Simulation summary

When the scandium rhodium phosphide ScRh$_{6}$P$_{4}$ [P$\bar{6}$] (r2SCAN-optimized geometry) is calculated with LAK + Boltzmann transport with a constant relaxation time (remark: the same calculation in r2SCAN missed its lab check on Hall coefficients for a constant mean free path; so anisotropic that a polycrystal's value can lie far from the mean), the low-field ordinary Hall constant at 295 K for a field applied along the a direction (positive if hole-like) is -8.77 ×10⁻¹⁰ m³/C, the initial slope dρ_H/dB of the ordinary Hall resistivity at 295 K for B ∥ c (negative if electron-like) is -0.716 ×10⁻¹⁰ m³/C and the orientationally averaged weak-field ordinary Hall coefficient at 295 K is -6.08 ×10⁻¹⁰ m³/C.
When intermetallic LaPdGa$_{6}$ [P4/mmm] (r2SCAN-optimized geometry) is calculated with HSE06 + Boltzmann transport with a constant relaxation time (remark: the same calculation in r2SCAN missed its lab check on Hall coefficients for a constant mean free path; so anisotropic that a polycrystal's value can lie far from the mean), the low-field ordinary Hall constant at 295 K for a field applied along the a direction (positive if hole-like) is 3.77 ×10⁻¹⁰ m³/C, the initial slope dρ_H/dB of the ordinary Hall resistivity at 295 K for B ∥ c (negative if electron-like) is 2.30 ×10⁻¹⁰ m³/C and the orientationally averaged weak-field ordinary Hall coefficient at 295 K is 3.28 ×10⁻¹⁰ m³/C.
When BaMg2Si2 [I4/mmm] (r2SCAN structure) is calculated with HSE06 + Boltzmann transport with a constant mean free path (remark: the same calculation in r2SCAN missed its lab check), the low-field ordinary Hall constant at 295 K for a field applied along the a direction (positive if hole-like) is 37.8 ×10⁻¹⁰ m³/C, the initial slope dρ_H/dB of the ordinary Hall resistivity at 295 K for B ∥ c (negative if electron-like) is -16.8 ×10⁻¹⁰ m³/C and the orientationally averaged weak-field ordinary Hall coefficient at 295 K is 19.6 ×10⁻¹⁰ m³/C.
When intermetallic Ru$_{2}$Al$_{3}$ [I4/mmm] (r2SCAN-optimized geometry) is calculated with r²SCAN + Boltzmann transport with a constant relaxation time (remark: this method missed its lab check on Hall coefficients for a constant mean free path; so anisotropic that a polycrystal's value can lie far from the mean), the low-field ordinary Hall constant at 295 K for a field applied along the a direction (positive if hole-like) is 3.99 ×10⁻¹⁰ m³/C, the initial slope dρ_H/dB of the ordinary Hall resistivity at 295 K for B ∥ c (negative if electron-like) is 2.96 ×10⁻¹⁰ m³/C and the orientationally averaged weak-field ordinary Hall coefficient at 295 K is 3.65 ×10⁻¹⁰ m³/C.
We ran HSE06 + Boltzmann transport with a constant relaxation time on SrPd2Bi2 [P21/m] (r2SCAN structure, axes b < a < c) (remark: the same calculation in r2SCAN missed its lab check on Hall coefficients for a constant mean free path; without dispersion, so weakly bound layers or chains may lie too far apart; a component's sign depends on the scattering that is assumed; so anisotropic that a polycrystal's value can lie far from the mean) and found that its orientationally averaged weak-field ordinary Hall coefficient at 295 K is 3.50 ×10⁻¹⁰ m³/C.
When intermetallic BaHg [Pm$\bar{3}$m] (r2SCAN-optimized geometry) is calculated with r²SCAN + spin-orbit coupling + Boltzmann transport with a constant relaxation time (remark: the same calculation in r2SCAN missed its lab check on Hall coefficients for a constant mean free path; the mean Hall coefficient's sign depends on the scattering that is assumed), the ordinary low-field Hall coefficient R$_{H}$ at 295 K (negative for electrons) is -0.815 ×10⁻¹⁰ m³/C.
When intermetallic Pd$_{5}$Bi$_{2}$ [C2/m] (relaxed using the r2SCAN functional, b the shortest axis and a the longest) is calculated with LAK + Boltzmann transport with a constant mean free path (remark: the same calculation in r2SCAN missed its lab check), the orientationally averaged weak-field ordinary Hall coefficient at 295 K is 0.002 ×10⁻¹⁰ m³/C.
When intermetallic LiIr [P$\bar{6}$m2] (r2SCAN-optimized geometry) is calculated with r²SCAN + spin-orbit coupling + Boltzmann transport with a constant mean free path (remark: the same calculation in r2SCAN missed its lab check; so anisotropic that a polycrystal's value can lie far from the mean; numerically unsure, as it hardly conducts in one direction), the low-field ordinary Hall constant at 295 K for a field applied along the a direction (positive if hole-like) is -3.47 ×10⁻¹⁰ m³/C, the initial slope dρ_H/dB of the ordinary Hall resistivity at 295 K for B ∥ c (negative if electron-like) is -0.999 ×10⁻¹⁰ m³/C and the orientationally averaged weak-field ordinary Hall coefficient at 295 K is -2.65 ×10⁻¹⁰ m³/C.
We ran HSE06 + Boltzmann transport with a constant mean free path on PdAsS [P2$_{1}$3] (r2SCAN-optimized geometry) (remark: the same calculation in r2SCAN missed its lab check; the mean Hall coefficient's sign depends on the scattering that is assumed) and found that its ordinary low-field Hall coefficient R$_{H}$ at 295 K (negative for electrons) is 6.14 ×10⁻¹⁰ m³/C.
We ran HSE06 + Boltzmann transport with a constant relaxation time on YCoIn5 [P4/mmm] (r2SCAN structure) (remark: the same calculation in r2SCAN missed its lab check on Hall coefficients for a constant mean free path) and found that its low-field ordinary Hall constant at 295 K for a field applied along the a direction (positive if hole-like) is 1.79 ×10⁻¹⁰ m³/C, its initial slope dρ_H/dB of the ordinary Hall resistivity at 295 K for B ∥ c (negative if electron-like) is -3.72 ×10⁻¹⁰ m³/C and its orientationally averaged weak-field ordinary Hall coefficient at 295 K is -0.047 ×10⁻¹⁰ m³/C.
We ran r²SCAN + Boltzmann transport with a constant mean free path on L12 TaRh$_{3}$ (r2SCAN-optimized geometry) (remark: this method missed its lab check; the bands' parts of the mean Hall coefficient nearly cancel, so unequal scattering could change even its sign) and found that its ordinary low-field Hall coefficient R$_{H}$ at 295 K (negative for electrons) is 1.02 ×10⁻¹⁰ m³/C.
We ran LAK + Boltzmann transport with a constant mean free path on klockmannite copper(II) selenide [P6$_{3}$/mmc] (r2SCAN-optimized geometry) (remark: the same calculation in r2SCAN missed its lab check; so anisotropic that a polycrystal's value can lie far from the mean) and found that its low-field ordinary Hall constant at 295 K for a field applied along the a direction (positive if hole-like) is 4.73 ×10⁻¹⁰ m³/C, its initial slope dρ_H/dB of the ordinary Hall resistivity at 295 K for B ∥ c (negative if electron-like) is 7.79 ×10⁻¹⁰ m³/C and its orientationally averaged weak-field ordinary Hall coefficient at 295 K is 5.75 ×10⁻¹⁰ m³/C.
We ran HSE06 + Boltzmann transport with a constant mean free path on L21 Ni$_{2}$TaGa (r2SCAN-optimized geometry) (remark: the same calculation in r2SCAN missed its lab check; the lattice has imaginary phonons at 295 K in one or more functionals) and found that its ordinary low-field Hall coefficient R$_{H}$ at 295 K (negative for electrons) is 3.29 ×10⁻¹⁰ m³/C.
When the lutetium gold telluride Lu$_{5}$Au$_{2}$Te$_{2}$ [Cmce] (relaxed using the r2SCAN functional, b the shortest axis and a the longest) is calculated with LAK + Boltzmann transport with a constant relaxation time (remark: the same calculation in r2SCAN missed its lab check on Hall coefficients for a constant mean free path; without dispersion, so weakly bound layers or chains may lie too far apart; so anisotropic that a polycrystal's value can lie far from the mean), the low-field ordinary Hall constant at 295 K for a field applied along the a direction (positive if hole-like) is 1.43 ×10⁻¹⁰ m³/C, the ordinary R$_{H}$ at 295 K (H ∥ b, low-field limit, negative if electron-like) is -11.8 ×10⁻¹⁰ m³/C, the initial slope dρ_H/dB of the ordinary Hall resistivity at 295 K for B ∥ c (negative if electron-like) is 12.7 ×10⁻¹⁰ m³/C and the orientationally averaged weak-field ordinary Hall coefficient at 295 K is 0.750 ×10⁻¹⁰ m³/C.
We ran PBEsol + Boltzmann transport with a constant relaxation time on full-Heusler Ni$_{2}$HfSn [Fm$\bar{3}$m] (r2SCAN-optimized geometry) (remark: the same calculation in r2SCAN missed its lab check on Hall coefficients for a constant mean free path) and found that its ordinary low-field Hall coefficient R$_{H}$ at 295 K (negative for electrons) is 1.91 ×10⁻¹⁰ m³/C.
When intermetallic LiIrSn$_{4}$ [I4/mcm] (r2SCAN-optimized geometry) is calculated with LAK + Boltzmann transport with a constant relaxation time (remark: the same calculation in r2SCAN missed its lab check on Hall coefficients for a constant mean free path; the mean Hall coefficient's sign depends on the scattering that is assumed; so anisotropic that a polycrystal's value can lie far from the mean), the low-field ordinary Hall constant at 295 K for a field applied along the a direction (positive if hole-like) is 17.1 ×10⁻¹⁰ m³/C, the initial slope dρ_H/dB of the ordinary Hall resistivity at 295 K for B ∥ c (negative if electron-like) is 0.360 ×10⁻¹⁰ m³/C and the orientationally averaged weak-field ordinary Hall coefficient at 295 K is 11.5 ×10⁻¹⁰ m³/C.
We ran LAK + Boltzmann transport with a constant relaxation time on intermetallic IrCuAl$_{2}$ [Cmme] (crystal structure from r2SCAN, cell edges a, c, b in order of increasing length) (remark: the same calculation in r2SCAN missed its lab check on Hall coefficients for a constant mean free path; a component's sign depends on the scattering that is assumed; so anisotropic that a polycrystal's value can lie far from the mean) and found that its low-field ordinary Hall constant at 295 K for a field applied along the a direction (positive if hole-like) is 77.7 ×10⁻¹⁰ m³/C, its ordinary R$_{H}$ at 295 K (H ∥ b, low-field limit, negative if electron-like) is 33.1 ×10⁻¹⁰ m³/C, its initial slope dρ_H/dB of the ordinary Hall resistivity at 295 K for B ∥ c (negative if electron-like) is 31.1 ×10⁻¹⁰ m³/C and its orientationally averaged weak-field ordinary Hall coefficient at 295 K is 47.3 ×10⁻¹⁰ m³/C.
When La$_{4}$B$_{4}$Cl$_{5}$ [C2/m] (relaxed using the r2SCAN functional, b the shortest axis and a the longest) is calculated with r²SCAN + Boltzmann transport with a constant relaxation time (remark: this method missed its lab check on Hall coefficients for a constant mean free path; may not be converged; so anisotropic that a polycrystal's value can lie far from the mean; numerically unsure, as it hardly conducts in one direction), the orientationally averaged weak-field ordinary Hall coefficient at 295 K is 65.7 ×10⁻¹⁰ m³/C.
We ran r²SCAN + spin-orbit coupling + Boltzmann transport with a constant relaxation time on stannite Cu₂HgSnTe₄ (r2SCAN structure) (remark: the same calculation in r2SCAN missed its lab check on Hall coefficients for a constant mean free path; without dispersion, so weakly bound layers or chains may lie too far apart; its Fermi surface is small, so slight doping could change this greatly; it has a gap, or nearly one, in some functional, so may be no metal) and found that its low-field ordinary Hall constant at 295 K for a field applied along the a direction (positive if hole-like) is -611 ×10⁻¹⁰ m³/C, its initial slope dρ_H/dB of the ordinary Hall resistivity at 295 K for B ∥ c (negative if electron-like) is -760 ×10⁻¹⁰ m³/C and its orientationally averaged weak-field ordinary Hall coefficient at 295 K is -661 ×10⁻¹⁰ m³/C.
When intermetallic LaPdIn$_{2}$ [Cmcm] (crystal structure from r2SCAN, cell edges a, c, b in order of increasing length) is calculated with LAK + Boltzmann transport with a constant relaxation time (remark: the same calculation in r2SCAN missed its lab check on Hall coefficients for a constant mean free path; a component's sign depends on the scattering that is assumed), the low-field ordinary Hall constant at 295 K for a field applied along the a direction (positive if hole-like) is 1.03 ×10⁻¹⁰ m³/C, the ordinary R$_{H}$ at 295 K (H ∥ b, low-field limit, negative if electron-like) is -2.23 ×10⁻¹⁰ m³/C, the initial slope dρ_H/dB of the ordinary Hall resistivity at 295 K for B ∥ c (negative if electron-like) is 4.18 ×10⁻¹⁰ m³/C and the orientationally averaged weak-field ordinary Hall coefficient at 295 K is 0.996 ×10⁻¹⁰ m³/C.
When B2 ScAg (r2SCAN-optimized geometry) is calculated with LAK + Boltzmann transport with a constant relaxation time (remark: the same calculation in r2SCAN missed its lab check on Hall coefficients for a constant mean free path), the ordinary low-field Hall coefficient R$_{H}$ at 295 K (negative for electrons) is 0.454 ×10⁻¹⁰ m³/C.
We ran HSE06 + Boltzmann transport with a constant relaxation time on Pt3Bi2S2 [I213] (r2SCAN structure) (remark: the same calculation in r2SCAN missed its lab check on Hall coefficients for a constant mean free path) and found that its ordinary low-field Hall coefficient R$_{H}$ at 295 K (negative for electrons) is 11.6 ×10⁻¹⁰ m³/C.
When the potassium rhodium arsenide KRh$_{2}$As$_{2}$ [I4/mmm] (r2SCAN-optimized geometry) is calculated with r²SCAN + Boltzmann transport with a constant mean free path (remark: this method missed its lab check; so anisotropic that a polycrystal's value can lie far from the mean), the low-field ordinary Hall constant at 295 K for a field applied along the a direction (positive if hole-like) is -7.32 ×10⁻¹⁰ m³/C, the initial slope dρ_H/dB of the ordinary Hall resistivity at 295 K for B ∥ c (negative if electron-like) is -8.15 ×10⁻¹⁰ m³/C and the orientationally averaged weak-field ordinary Hall coefficient at 295 K is -7.60 ×10⁻¹⁰ m³/C.
When intermetallic Y$_{6}$Pt$_{13}$Ga$_{4}$ [Im$\bar{3}$m] (r2SCAN-optimized geometry) is calculated with r²SCAN + spin-orbit coupling + Boltzmann transport with a constant mean free path (remark: the same calculation in r2SCAN missed its lab check; the mean Hall coefficient's sign depends on the scattering that is assumed), the ordinary low-field Hall coefficient R$_{H}$ at 295 K (negative for electrons) is -1.80 ×10⁻¹⁰ m³/C.
When 1T-iridium ditelluride (r2SCAN-optimized geometry) is calculated with LAK + Boltzmann transport with a constant mean free path (remark: the same calculation in r2SCAN missed its lab check; without dispersion, so weakly bound layers or chains may lie too far apart; the mean Hall coefficient's sign depends on the scattering that is assumed), the low-field ordinary Hall constant at 295 K for a field applied along the a direction (positive if hole-like) is 1.93 ×10⁻¹⁰ m³/C, the initial slope dρ_H/dB of the ordinary Hall resistivity at 295 K for B ∥ c (negative if electron-like) is 3.79 ×10⁻¹⁰ m³/C and the orientationally averaged weak-field ordinary Hall coefficient at 295 K is 2.55 ×10⁻¹⁰ m³/C.
When Li2AuIn [F-43m] (r2SCAN structure) is calculated with PBEsol + Boltzmann transport with a constant relaxation time (remark: the same calculation in r2SCAN missed its lab check on Hall coefficients for a constant mean free path), the ordinary low-field Hall coefficient R$_{H}$ at 295 K (negative for electrons) is 1.25 ×10⁻¹⁰ m³/C.
When Pt2Mo-type VNi$_{2}$ (r2SCAN-relaxed structure, a < b < c) is calculated with r²SCAN + Boltzmann transport with a constant relaxation time (remark: this method missed its lab check on Hall coefficients for a constant mean free path; a component's sign depends on the scattering that is assumed; so anisotropic that a polycrystal's value can lie far from the mean), the low-field ordinary Hall constant at 295 K for a field applied along the a direction (positive if hole-like) is 1.63 ×10⁻¹⁰ m³/C, the ordinary R$_{H}$ at 295 K (H ∥ b, low-field limit, negative if electron-like) is -0.416 ×10⁻¹⁰ m³/C, the initial slope dρ_H/dB of the ordinary Hall resistivity at 295 K for B ∥ c (negative if electron-like) is 0.813 ×10⁻¹⁰ m³/C and the orientationally averaged weak-field ordinary Hall coefficient at 295 K is 0.677 ×10⁻¹⁰ m³/C.
We ran r²SCAN + spin-orbit coupling + Boltzmann transport with a constant mean free path on tr6-calcium digermanide (r2SCAN-optimized geometry) (remark: the same calculation in r2SCAN missed its lab check; the mean Hall coefficient's sign depends on the scattering that is assumed) and found that its low-field ordinary Hall constant at 295 K for a field applied along the a direction (positive if hole-like) is -58.0 ×10⁻¹⁰ m³/C, its initial slope dρ_H/dB of the ordinary Hall resistivity at 295 K for B ∥ c (negative if electron-like) is -60.7 ×10⁻¹⁰ m³/C and its orientationally averaged weak-field ordinary Hall coefficient at 295 K is -58.9 ×10⁻¹⁰ m³/C.
We ran PBEsol + Boltzmann transport with a constant relaxation time on the zirconium nickel silicide Zr$_{2}$Ni$_{3}$Si$_{4}$ [Cmce] (crystal structure from r2SCAN, cell edges a, c, b in order of increasing length) (remark: the same calculation in r2SCAN missed its lab check on Hall coefficients for a constant mean free path; a component's sign depends on the scattering that is assumed; so anisotropic that a polycrystal's value can lie far from the mean) and found that its low-field ordinary Hall constant at 295 K for a field applied along the a direction (positive if hole-like) is 14.6 ×10⁻¹⁰ m³/C, its ordinary R$_{H}$ at 295 K (H ∥ b, low-field limit, negative if electron-like) is 3.07 ×10⁻¹⁰ m³/C, its initial slope dρ_H/dB of the ordinary Hall resistivity at 295 K for B ∥ c (negative if electron-like) is 0.941 ×10⁻¹⁰ m³/C and its orientationally averaged weak-field ordinary Hall coefficient at 295 K is 6.21 ×10⁻¹⁰ m³/C.
When Mg3Ru2 [P4132] (r2SCAN structure) is calculated with HSE06 + Boltzmann transport with a constant relaxation time (remark: the same calculation in r2SCAN missed its lab check on Hall coefficients for a constant mean free path; the mean Hall coefficient's sign depends on the scattering that is assumed), the ordinary low-field Hall coefficient R$_{H}$ at 295 K (negative for electrons) is -2.12 ×10⁻¹⁰ m³/C.
When LiAu3 [Pm-3m] (r2SCAN structure) is calculated with HSE06 + Boltzmann transport with a constant relaxation time (remark: the same calculation in r2SCAN missed its lab check on Hall coefficients for a constant mean free path; the mean Hall coefficient's sign depends on the scattering that is assumed), the ordinary low-field Hall coefficient R$_{H}$ at 295 K (negative for electrons) is 0.259 ×10⁻¹⁰ m³/C.
We ran PBEsol + Boltzmann transport with a constant mean free path on intermetallic Li$_{2}$PdAl [F$\bar{4}$3m] (r2SCAN-optimized geometry) (remark: the same calculation in r2SCAN missed its lab check; the mean Hall coefficient's sign depends on the scattering that is assumed) and found that its ordinary low-field Hall coefficient R$_{H}$ at 295 K (negative for electrons) is -0.066 ×10⁻¹⁰ m³/C.